Simulation summary

- Q³ α-cristobalite SiO2(101) surface (4.9 SiOH nm⁻²), band of the antisymmetric deformation of CH3 bonded to N (4 modes per cell) at the reacting site before the step O-Hf(C5H5)(NMe2)(OH)* + H2O → O-Hf(C5H5)(OH)2* + HNMe2 (earlier: HfCp(NMe2)3 binds at O-H and loses NMe2 as HNMe2, then H2O replaces the grafted group's NMe2 with OH, releasing HNMe2), supercell cross-section 1.6 nm²: GGA-PBEsol (remark: such values missed their lab check in r2SCAN+rVV10) harmonic wavenumber (intensity-weighted mean) 1418 cm-1